Calculated properties

α-cristobalite SiO2(101) with 4.9 single silanols per nm², reaction O-Si(OMe)3* + H2O → O-Si(OH)(OMe)2* + MeOH (co-reactant's ligand exchange; following O-H* + Si(OMe)4 → O-Si(OMe)3* + MeOH; the grafted Si is bonded to one O of the surface), 1.63 nm² cell / HSE06-D3(BJ)//r2SCAN+rVV10 with a CCSD(T) cluster correction (remark: not checked against measurements) / energy change on reactant adsorption (adsorbed minus separated) -0.75 eV / ΔE_rxn (separated reactants → separated products) 0.22 eV / reaction energy from isolated reactants to adsorbed products (before desorption) -0.39 eV / desorption energy of the gas-phase product 0.61 eV